Calculated properties

Cleavage through a sheet of F on Si sites in the (111) plane of CoSi2 in Fm-3m (fluorite-type structure, 2.05 F per nm² or 1 per 4 primitive cells of the plane, neutral cell, cut between atomic planes 1.53 Å apart, with Si outermost on both sides) was studied in r2SCAN+rVV10 on r2SCAN geometries (remark: not checked against measurements), where its change in unrelaxed cleavage energy per F atom with respect to the pristine crystal equals -1.79 eV, its σ_max of the rigid traction–separation curve (estimated at the r²SCAN peak position) equals 26.7 GPa and its relative change in maximum cleavage stress with respect to the pristine crystal, estimated at the separation where the r²SCAN traction peaks equals -16.1 %.